Computed values

r²SCAN gives CuAu-ordered CuAlSe2 (P-4m2) a shear modulus G of 31 GPa and a Young's modulus E of 81 GPa.

r²SCAN predicts that intermetallic La4NiOs7 (R-3m) has a crystallographic density D_x of 14.22 g/cc, a formation energy ΔE_cp relative to the most competing phases of 50 meV atom⁻¹, an E_coh of 6.52 eV per atom and a total DOS at the Fermi energy of 0.91 per eV per atom.

In the lab, PtI2 (phase not stated) shows a formation enthalpy of -17 kJ/mol, or -0.0587 eV/atom (298.15 K). r²SCAN gives beta-PtI2 a formation energy from the elements of -0.21 eV per atom.

r²SCAN predicts that actinium tantalum oxide (AcTaO4) (I4_1/a) has a V/N of 15.3 Å³ per atom.

r²SCAN+rVV10 gives As1 Ru1 Sb1 (Pmn2_1) a net magnetic moment μ of 0.00 μB/atom.

r²SCAN predicts that Ca1 Mn1 S4 Si1 (P2_1) has a formation energy from the elements of -1.33 eV per atom.

r²SCAN+rVV10 gives Se4 Te3 (R-3m) a net magnetic moment μ of 0.00 μB/atom.

r²SCAN predicts that C3 Cl7 F1 Hf4 V3 (P3m1) has a crystallographic density D_x of 6.03 g/cc, a formation energy ΔE_cp relative to the most competing phases of 70 meV atom⁻¹ and a total DOS at the Fermi energy of 0.07 per eV per atom.